At the HSE level, a (1 1 0) slab of BaScCuTe$_{3}$ (P2$_{1}$/m) (7.6 Å thick film) shows a theoretical direct band gap of 1.791 eV.

At the HSE level, a neutral Po vacancy (V$_{Po}$) in a sheet of RhPoBr (36-atom supercell) (remark: doubtful) shows an ionisation energy of 5.25 eV.

At the vdW-DF3-opt1 level, ScIn$_{3}$AlN$_{5}$ (Imm2) (remark: doubtful: it includes the strain energy of another functional's geometry) shows an E$_{f}$ of -0.69 eV/atom.

According to rev-vdW-DF2, a 2D form of Hf$_{3}$S$_{2}$SeTe$_{3}$ (R3) (number of layers: 2) has a theoretical energy gap of 0.00 eV.

According to GGA-PBEsol, a sheet of Nb2CSSe (remark: doubtful) has a work function Φ of 5.00 eV.

According to GGA-PBEsol, a substitutional Ge impurity at the Al site (Ge$_{Al}$) in MoSi2-type Au$_{2}$Al (1 of 16 replaced) has a substitutional energy of 1.32 eV.

At the r²SCAN level, a (0 1 0) slab of Cu$_{2}$SiS$_{3}$ (Fdd2) (16.5 Å thick film) shows an electron affinity (EA) of 4.42 eV.

At the PBEsol+DMFT level, Al substituting for Mg (next to 3 In, 3 Ir, 4 Mg and 1 Ni) in Mg4IrNiIn2 (P-6m2) (25% Al) shows a largest screened d-shell local moment in the paramagnetic phase of 0.032 Bohr magnetons and a highest instantaneous on-site magnetic moment of the d electrons of 0.939 Bohr magnetons.

According to GGA-PBEsol, Fe$_{3}$Pt (I4/mmm) has a cell parameter a of 3.659 angstrom, a cell length c of 14.84 angstrom, a mass density of 12.12 g/cm³, an average nearest-neighbor distance of 2.586 angstrom and a shortest nearest-neighbor distance of 2.584 angstrom. In the lab, it shows a = 5.73, c = 6.34 Å (tetragonal).

According to DFT-LDA, Mo2Sb3 (C2/m) (remark: doubtful: it includes the strain energy of another functional's geometry) has an E$_{f}$ of -0.02 eV/atom.

According to r²SCAN, a neutral Os-on-Rb antisite in Rb2OsF2Cl4 (C2/m) (36-atom cell) has a total spin moment m$_{s}$ of the cell of 7 Bohr magnetons and a highest spin moment of any atom of 1.111 Bohr magnetons.

According to r2SCAN+D3(BJ)-ATM, a substitutional Sn impurity at the Ge site (Sn$_{Ge}$) in Ta$_{2}$Ge (I4/mcm) (Sn doping level: 25%) has a density of states N(E) averaged over approximately E$_{F}$ ± 0.4 eV of 0.569 states/eV per atom.